Computed values

Crystal & Space group & Case & Method & Result \\
\hline
CuAg & Pmmn, #59 & - & DFT (r2SCAN) & polycrystalline transverse sound velocity 1.729 km s⁻¹; Debye temperature Θ_D from the average sound velocity 238.3 K \\
Cu2ScAlSe4 & I-42m, #121 & - & WC & calculated smallest direct gap 1.233 eV \\
CuSiAsS & R3m, #160 & - & HISS & calculated smallest direct gap 1.711 eV \\
Bi4As2Se3S & Cm, #8 & - & HISS & calculated E_gap 0.76 eV \\
Mg2CdZn3Se6 & P3m1, #156 & - & DFT (r2SCAN) & density ρ 4.619 g/cm³; mean nearest-neighbour (NN) spacing 2.505 Å; a-axis length 4.116 Å; unit-cell edge length c 20.36 Å; mean bond length between the Se site and its 4 nearest neighbours 2.530 Å \\
3R-MoSSe & R3m, #160 & external pressure of 2 GPa & HSE06+D3(BJ) & volume per atom 17.1 Å3/atom \\
Ga2Al2As3Sb & R3m, #160 & - & DFT-PBEsol & c44 33.02 GPa; ν_VRH 0.260; theoretical Vickers hardness (H_v, empirical model) 5.609 GPa; longitudinal acoustic velocity (polycrystalline average) 4.974 km s⁻¹; polycrystalline transverse sound velocity 2.832 km s⁻¹; Debye temperature Θ_D from the average sound velocity 324.0 K \\
As3PTe6 & Cm & - & HSE06+D3(BJ) & volume per atom 26.1 Å3/atom \\
Ti3CoIr2Al6 & Cmmm, #65 & external pressure of 5 GPa & DFT-PBEsol & density of electronic states g(E) within roughly 0.4 eV on either side of the Fermi level 0.641 states/eV per atom \\
Sr2YLuAg2Se6 & Cm & - & DFT (r2SCAN) & formation energy per atom -1.73 eV/atom \\
MgZrZn & P4/nmm & - & r2SCAN+SOC & formation energy per atom -0.14 eV/atom \\
Cs5CuSbAs & R3m & - & DFT (r2SCAN) & static dielectric constant ε_0 15.2 \\